First-principles data

With GGA-PBEsol, we obtain for a neutral Ga-on-Al antisite (GaAl) (site 2 of 5) in GaAl5As6 (No. 8) (36-site supercell, all Δμ = 0 relative to the elemental phases) (remark: doubtful: it includes the strain energy of another functional's geometry) a formation energy E_f of 0.27 eV. Calculations on a neutral Re-on-Li antisite (ReLi) in a sheet of Li2ReCl6 (36-site supercell, all Δμ = 0 relative to the elemental phases) with GGA-PBE yield a formation energy E_f of 5.72 eV. Calculations on a neutral Ge-on-Ga antisite in CaGaGe (P63/mmc) (36-atom cell, from the pure elements) with GGA-PBE (remark: doubtful: it includes the strain energy of another functional's geometry) yield a formation energy E_f of 0.51 eV. Calculations on the neutral Ti vacancy (VTi) (site 1 of 2) in ordered Hf0.25Zr0.25Ti0.5O2 (No. 8) (36-site supercell, all Δμ = 0 relative to the elemental phases) with r²SCAN yield a formation energy E_f of 16.79 eV.